According to r²SCAN, the Zr-Pd-Zn compound Zr2Pd3Zn [P4mm] has a mean interband ε2 from 800 to 2500 nm of 19.
According to r²SCAN, the Sc-Ta-Ru compound Sc5TaRu6 [Cmmm] has a mean interband ε2 from 800 to 2500 nm of 11.
At the r²SCAN level, the Yb-Zn-Pb compound YbZnPb [P63mc] shows a mean interband ε2 from 800 to 2500 nm of 25.
At the r²SCAN level, the K-Pd-Ag compound K2Pd3Ag [R-3m] shows a mean interband ε2 from 800 to 2500 nm of 12.